Crystal, Symmetry, System, Method, Average distance from Si to its 5 nearest neighbors [angstrom]
IrSi2, "C2/m, No. 12", -, r²SCAN, 2.504
YCoFeSiGe, "Pmn21, No. 31", 2/2 superlattice, r²SCAN, 2.318
Mg2YSiGe, "Cmme, No. 67", 2/2 superlattice, r²SCAN, 2.642